Calculated properties

At the r2SCAN+rVV10 level, the reaction O-Mn(iPr-amd)* + H2 → O-MnH* + HiPr-amd (co-reactant's ligand exchange; following O-H* + Mn(iPr-amd)2 → O-Mn(iPr-amd)* + HiPr-amd; the grafted Mn is bonded to one O and one OH of the surface; iPr-amd = N,N'-diisopropylacetamidinato) on α-cristobalite SiO₂(101) with 4.9 Q3 silanols (single Si-OH) per nm² (A = 1.63 nm² per surface cell) shows a Bader charge of the reacting Mn atom at the transition state of 1.38 e.